Computed values

At the r2SCAN+U level, CrTa16Mo7O48 [#8] shows a ρ of 8.53 g cm⁻³ and a formation energy with respect to competing phases of 134 meV per atom.

According to hybrid DFT (HSE06), Ag2ZrO3 [#12] has a computed electronic band gap of 2.8 eV.

At the DFT (r2SCAN) level, Rb2CdSnS4 [#15] shows a bulk modulus B0 of 25 GPa.

According to DFT (r2SCAN), NiFe2AsTe2 [#194] has an E_form of 0.0 eV atom⁻¹.

According to DFT (r2SCAN), BaLaMg4Cu18 [P-6m2] has a net magnetic moment μ of 0.0 μB per atom.

At the DFT (r2SCAN) level, KLaYPt6 [#164] shows a ρ of 13.59 g cm⁻³, a formation energy with respect to competing phases of 35 meV per atom, a cohesive energy (E_coh) of 5.68 eV atom⁻¹ and a total density of states (TDOS) at EF of 0.61 per eV per atom.

According to hybrid DFT (HSE06), NaGdGe38Te8Se32 [P1] has a computed electronic band gap of 1.3 eV.

According to DFT (r2SCAN), Tb6Mg23 [#225] has a ρ of 3.49 g cm⁻³, a formation energy with respect to competing phases of 18 meV per atom and a total density of states (TDOS) at EF of 0.61 per eV per atom.

At the DFT (LDA) level, AuAl [Pnma] shows a net magnetic moment μ of 0.0 μB per atom.

According to hybrid DFT (HSE06), Cu2Si2O5 [#37] has a cell volume per atom of 16 Å3/atom.

According to r2SCAN+rVV10, SiTeS(100) [#14] has an ionization energy of 5.8 eV.

According to DFT (r2SCAN), NaSc8HfW3C9F6 [#8] has a computed electronic band gap of 0.0 eV.

At the DFT (r2SCAN) level, Zr3NiP2 [#62] shows an E_form of -1.2 eV atom⁻¹.

At the DFT (r2SCAN) level, AcInO3(001) [#62] shows an E_surf of 1.2 J/m2.

At the DFT (r2SCAN) level, Cu2HgO4 [I41/a] shows a net magnetic moment μ of 0.0 μB per atom.

According to r2SCAN+U, Ni3SiO5 [#12] has a weighted surface energy of the Wulff shape of 0.72 J/m2 and a percentage of total facet area from the dominant form in the equilibrium morphology of 66 %.